First-principles data

Q: What does PET-OMAD-S (machine-learned potential) give for OsRuRh$_{8}$ (P2/m) (-3% (100) biaxial strain, out-of-plane dimension fixed)?
A: The E$_{strain}$ is 61.72 meV per atom and the average in-plane stress (tensile positive) is -27.21 GPa.

Task: estimate the DFT-r2SCAN result for YbCo$_{2}$Ga$_{2}$ (I4/mmm) ((001) plane strained biaxially by -2%).
Answer: E$_{strain}$ 4.641 meV per atom

Task: estimate the DFT-PBEsol result for Zn3STe2 (C222) (-0.75% biaxial strain in the (001) plane).
Answer: E$_{strain}$ 0.733 meV per atom and average in-plane stress (tensile positive) -0.694 GPa

Q: What does DFT-r2SCAN give for Pt$_{2}$Ni$_{3}$Pb$_{4}$ (P3m1) (-2.25% (0001) biaxial strain, out-of-plane dimension fixed) (remark: doubtful)?
A: The E$_{strain}$ is 16.55 meV per atom.

Q: What does PET-OMAD-S (machine-learned potential) give for C16 Al$_{2}$Cu (-2.25% strain applied along the [100] axis)?
A: The E$_{strain}$ is 2.255 meV per atom and the uniaxial normal stress (compression negative) is -2.183 GPa.

Task: estimate the SevenNet-0 (machine-learned potential) result for A-type terbium sesquioxide ((0001) plane strained biaxially by +1%).
Answer: E$_{strain}$ 2.213 meV per atom and average in-plane stress (tensile positive) 2.495 GPa

Q: What does DFT-r2SCAN give for CdHg$_{3}$S$_{2}$Te$_{2}$ (R3m) (+2% strain applied along the [1-100] axis)?
A: The E$_{strain}$ is 1.281 meV per atom and the uniaxial normal stress (compression negative) is 0.764 GPa.

Task: estimate the PET-OMat-S (machine-learned potential) result for In$_{3}$AlNAs$_{3}$ (P3m1) ((0001) plane strained biaxially by -1.2%).
Answer: E$_{strain}$ 2.618 meV per atom and average in-plane stress (tensile positive) -1.435 GPa

Q: What does DFT-r2SCAN give for In3Ga4AlAs8 (Pm) (-1% biaxial strain in the (010) plane)?
A: The E$_{strain}$ is 2.240 meV per atom and the average in-plane stress (tensile positive) is -1.402 GPa.

Task: estimate the MACE-MPA-0 (machine-learned potential) result for orthorhombic tridymite (silicon dioxide) (C222$_{1}$) ((010) plane strained biaxially by +1.6%).
Answer: E$_{strain}$ 1.374 meV per atom and average in-plane stress (tensile positive) 0.822 GPa

Q: What does DFT-r2SCAN give for In$_{4}$AlGa$_{5}$As$_{8}$Bi$_{2}$ (C2) (shear strain of +2.25% between the [010] and [100] directions)?
A: The E$_{strain}$ is 1.746 meV per atom and the τ is 0.925 GPa.

Task: estimate the MACE-MPA-0 (machine-learned potential) result for RbPrSe$_{2}$ (R-3m) (+2.4% (10-10) biaxial strain, out-of-plane dimension fixed).
Answer: E$_{strain}$ 9.250 meV per atom and average in-plane stress (tensile positive) 1.708 GPa

Task: estimate the DFT (LDA) result for MgZnSe$_{2}$ (P-6m2) (+1% strain applied along the [0001] axis).
Answer: E$_{strain}$ 0.550 meV per atom and uniaxial normal stress (compression negative) 0.801 GPa

Q: What does MACE-MPA-0 (machine-learned potential) give for Cu$_{4}$P$_{3}$S$_{4}$ (P-1) ((001) plane strained biaxially by -1.6%)?
A: The E$_{strain}$ is 1.825 meV per atom and the average in-plane stress (tensile positive) is -0.989 GPa.

Q: What does PET-OMAD-S (machine-learned potential) give for cubic double perovskite barium yttrium niobate (+2.4% (001) biaxial strain, out-of-plane dimension fixed)?
A: The E$_{strain}$ is 17.30 meV per atom and the average in-plane stress (tensile positive) is 7.288 GPa.

Q: What does SevenNet-0 (machine-learned potential) give for Ti$_{5}$C$_{2}$N$_{3}$ (Immm) ((001) plane strained biaxially by -1.5%)?
A: The E$_{strain}$ is 7.432 meV per atom and the average in-plane stress (tensile positive) is -8.193 GPa.